Computed values

A dilute Mo impurity in NbTi₃N₄ (space group Pm3̄m, cubic) was studied in r2SCAN (remark: it replaces Nb; with a chemical potential of -1.65 eV for the replaced atom), where its solution energy relative to the elemental solute equals 0.09 eV.
A dilute Mn impurity in In₄As₃Se (space group I4̄2m, tetragonal) was studied in r2SCAN+rVV10 (remark: it replaces In; with a chemical potential of -0.58 eV for the replaced atom), where its solution energy relative to the elemental solute equals -1.36 eV.
Dilute O incorporated on the B sublattice (OB) in Rh₈Ca₃B₆ (space group Fmmm, orthorhombic) was studied in r2SCAN (remark: with a chemical potential of -1.11 eV for the replaced atom), where its solution energy relative to the elemental solute equals -2.79 eV.
A dilute Al impurity in RuZrBa₂O₆ (space group Fm3̄m, cubic) was studied in r2SCAN (remark: it replaces Ru; with a chemical potential of -1.92 eV for the replaced atom), where its solution energy relative to the elemental solute equals -6.97 eV.
A dilute Ca impurity in fluorite-type nickel disilicide was studied in r2SCAN (remark: it replaces Si; with a chemical potential of -0.1 eV for the replaced atom), where its solution energy relative to the elemental solute equals 1.11 eV.
Within r2SCAN, a dilute Al impurity in L12 Ni₃Fe (space group Pm3̄m, cubic) (remark: it replaces Fe; with a chemical potential of -0.51 eV for the replaced atom) is found to have a solution energy relative to the elemental solute of -1.62 eV.
Within r2SCAN, a dilute Nb impurity in Ru₃Co (space group P6̄m2, hexagonal) (remark: it replaces Co; with a chemical potential of 0.0 eV for the replaced atom) is found to have a solution energy relative to the elemental solute of -1.00 eV.
A dilute Al impurity in Pd₂Mg₅ (space group P6₃/mmc, hexagonal) was studied in r2SCAN (remark: it replaces Mg; with a chemical potential of -0.11 eV for the replaced atom), where its solution energy relative to the elemental solute equals -0.81 eV.
A dilute Sc solute in In2SbAs (space group P-4m2) was studied in r2SCAN+rVV10 (remark: it replaces In; with a chemical potential of -0.4 eV for the replaced atom), where its solution energy relative to the elemental solute equals -1.38 eV.
Within r2SCAN, a dilute Al impurity in Rh₅NiMg₂B₂ (space group P4/mbm, tetragonal) (remark: it replaces Ni; with a chemical potential of -0.33 eV for the replaced atom) is found to have a solution energy relative to the elemental solute of -3.09 eV.
Within r2SCAN, a dilute Al solute in MgPd2Sb (space group Fm-3m) (remark: it replaces Sb; with a chemical potential of -0.37 eV for the replaced atom) is found to have a solution energy relative to the elemental solute of -1.36 eV.
Within r2SCAN, a dilute O solute on N's site in V8N (space group P42/mnm) (remark: with a chemical potential of -3.48 eV for the replaced atom) is found to have a solution energy relative to the elemental solute of -4.89 eV.
A dilute Al impurity in Nb₂B₃ (space group Cmcm, orthorhombic) was studied in r2SCAN (remark: it replaces Nb; with a chemical potential of -1.39 eV for the replaced atom), where its solution energy relative to the elemental solute equals 0.59 eV.
Within r2SCAN+rVV10, a dilute Al impurity in alpha-tin monoxide (remark: it replaces Sn; with a chemical potential of 0.0 eV for the replaced atom) is found to have a solution energy relative to the elemental solute of -1.41 eV.
A dilute Mn impurity in V₃S (space group P4₂/nbc, tetragonal) was studied in r2SCAN (remark: it replaces S; with a chemical potential of -2.64 eV for the replaced atom), where its solution energy relative to the elemental solute equals 0.17 eV.
Within r2SCAN, a dilute Si impurity in Ru₃W (space group P6̄m2, hexagonal) (remark: it replaces W; with a chemical potential of 0.0 eV for the replaced atom) is found to have a solution energy relative to the elemental solute of -0.92 eV.
A dilute Ta solute in ThRh2Ge2 (space group I4/mmm) was studied in r2SCAN (remark: it replaces Rh; with a chemical potential of -0.97 eV for the replaced atom), where its solution energy relative to the elemental solute equals 0.43 eV.
A dilute Ga impurity in ditantalum silicide (space group I4/mcm, tetragonal) was studied in r2SCAN (remark: it replaces Si; with a chemical potential of -1.64 eV for the replaced atom), where its solution energy relative to the elemental solute equals -0.71 eV.
Within r2SCAN, a dilute Cu impurity in In₅RhPr (space group P4/mmm, tetragonal) (remark: it replaces Rh; with a chemical potential of -1.67 eV for the replaced atom) is found to have a solution energy relative to the elemental solute of -0.02 eV.
Within r2SCAN, dilute O incorporated on the N sublattice (ON) in dicobalt nitride (space group Pnnm, orthorhombic) (remark: with a chemical potential of 0.0 eV for the replaced atom) is found to have a solution energy relative to the elemental solute of -1.01 eV.
Within r2SCAN, dilute F incorporated on the C sublattice (FC) in B1 tantalum carbide (remark: with a chemical potential of -0.36 eV for the replaced atom) is found to have a solution energy relative to the elemental solute of -1.95 eV.
A dilute O solute on N's site in TiVN2 (space group P4/mmm) was studied in r2SCAN (remark: with a chemical potential of -2.14 eV for the replaced atom), where its solution energy relative to the elemental solute equals -4.11 eV.
A dilute Al impurity in MoHfN₂ (space group Pnma, orthorhombic) was studied in r2SCAN (remark: it replaces Hf; with a chemical potential of -2.92 eV for the replaced atom), where its solution energy relative to the elemental solute equals -0.42 eV.
A dilute Fe solute in Zr6RhTe2 (space group P-62m) was studied in r2SCAN (remark: it replaces Rh; with a chemical potential of -2.0 eV for the replaced atom), where its solution energy relative to the elemental solute equals -0.25 eV.